DFT results

r2SCAN+rVV10 run on OH-terminated α-cristobalite SiO2(101) with 4.9 single Si-OH groups per nm², band of the Mo-N stretch of NH2 bonded to Mo (mixed with the wag of NH2 bonded to Mo; one mode per cell) at the reacting site after the step O-MoCl4* + NH3 → O-MoCl3(NH2)* + HCl (earlier: MoCl5 binds at O-H and loses Cl as HCl), supercell cross-section 1.6 nm² (remark: not checked against measurements; the product may have lower forms) finished: IR intensity per cell with the field normal to the surface = 30 km/mol
r2SCAN ΔSCF run on InGaZnO4 in a low-density amorphous state at 5.53 g/cm³, In atom (with a share of the trapped electrons; neighbours O at 2.22, 2.23 and 2.26 Å; H at 1.82 Å; nearest metal In at 2.84 Å; 1.82 Å from the defect) at an O vacancy holding one H (charge -1; as H on metal; the missing O was bonded to 4 In; nearest metals In at 1.9 Å, In at 2.0 Å, In at 2.5 Å, In at 2.7 Å and Ga at 3.6 Å) (remark: not checked against measurements; a learned potential made the glass; metals trap two of the electrons, and in HSE06 such forms are almost never as stable as charge +1; includes a lasting rearrangement of the glass; without the cell's charged background, about 0.2 eV higher per unit of positive charge) finished: In 3d core-level shift (CLS) from the mean In binding energy in the pristine film = -0.25 eV